RbHgTlTe [F-43m, No. 216] was studied in r2SCAN+rVV10, where its density-of-states mass of conduction electrons equals 4.9 m_0, its effective density of states in the conduction band at 300 K equals 2.8e+20 per cm³, its energy difference between the first and second conduction bands equals 0.26 eV, its hole mass equals 1.2 m_0, its density of states effective mass of holes equals 4.3 m_0 and its NV (300 K) equals 2.2e+20 per cm³. MgSn2Se4 [C2/m] was studied in HSE06 hybrid DFT, where its calculated minimum direct band gap equals 1.09 eV, its calculated band gap including spin-orbit coupling equals 0.72 eV and its calculated smallest direct gap including spin–orbit coupling (SOC) equals 1.07 eV. Within r2SCAN meta-GGA, Na3CrH6 [R-3, No. 148] is found to have a Cr–H nearest-neighbor distance of 1.72 Å and a Na–H nearest-neighbor distance of 2.19 Å. Within r2SCAN meta-GGA, Ti2MoSi2 [P4/mbm] is found to have an incompressibility of 182 GPa. Within r2SCAN shifted to the HSE06 gap, KSrY(BO3)2 [P2_1/m, No. 11] is found to have a threshold energy for direct absorption of 1 per micrometer of 6.96 eV, a calculated energy difference ΔE (absorption onset minus band gap) of 1.27 eV, a threshold energy for direct absorption of 10 per micrometer of 7.44 eV, an α_dir(589 nm) of 0.00 per μm and an ideal solar cell efficiency η (thickness L = 0.5 μm, direct absorption) of 0.0 %. Sc2Zn3In3 [Pmmm, No. 47] was studied in r2SCAN meta-GGA, where its Sc 3d orbital occupancy per atom equals 2.2, its mean energy of the filled scandium 3d states measured from the Fermi level equals -1.48 eV, its Zn 3d orbital occupancy per atom equals 10, its mean energy of the filled zinc 3d states measured from the Fermi level equals -7.29 eV, its In 5s orbital occupancy per atom equals 1.3 and its mean energy of the filled indium 5s states measured from the Fermi level equals -5.79 eV. TaSiSb [P4/nmm, No. 129] was studied in r2SCAN meta-GGA, where its ΔEf equals -0.3 eV per atom. CrSnTe3 [R-3] was studied in r2SCAN+rVV10, where its μ_Cr equals 3.06 Bohr magnetons and its μ_Te equals -0.15 Bohr magnetons. Within r2SCAN+rVV10, CsKMg2As2 [P4mm] is found to have a conduction-band effective mass of 0.20 m_0. Within r2SCAN+rVV10, Tl3USe4 [P2/c, No. 13] is found to have a volume per atom of 31 Å³/atom. Within r2SCAN meta-GGA, Ca2FeNi3Ge4 [P-4m2, No. 115] is found to have a Ge 4p orbital occupancy per atom of 3.3 and a mean energy of the filled germanium 4p states measured from the Fermi level of -3.22 eV. Within r2SCAN+rVV10 shifted to the HSE06 gap, K3La2CeS6 [C2/m, No. 12] is found to have a long-wavelength limit of the optical refractive index n∞ of 1.99, an electronic dielectric constant of 3.96, a RI at 589 nm of 2.04, a birefringence Δn at long wavelengths of 0.097, a birefringence (λ = 589 nm) of 0.111 and a Vd of 26. C9H18ClN [P2_1, No. 4] was studied in r2SCAN+rVV10, where its ΔEf equals -0.2 eV per atom. Hf2Ti3Bi2 [C2/m, No. 12] was studied in r2SCAN meta-GGA, where its maximum local spin magnetic moment μ_spin within a sphere equals 1.09 Bohr magnetons. Sb-121 Moessbauer spectrometry of InSbS [Cm, No. 8] was studied in r2SCAN+rVV10, where its mean IS (vs. InSb) equals -1.77 mm/s. Within r2SCAN meta-GGA, Sm4MgRh [F-43m, No. 216] is found to have a mean Bader basin volume V_Bader of Sm of 27.1 Å3, a mean Bader basin volume V_Bader of Mg of 28.6 Å3 and a mean Bader basin volume V_Bader of Rh of 31.4 Å3.